DFT results

Compound	Space group	Functional	Mass density [g/cm3]	Energy relative to competing phases [meV atom⁻¹]	Electronic density of states at the Fermi level N(EF) [per eV per atom]
rhombohedral Ga₃GeNi₄	R3, No. 146	DFT-PBEsol	8.79	-1	0.25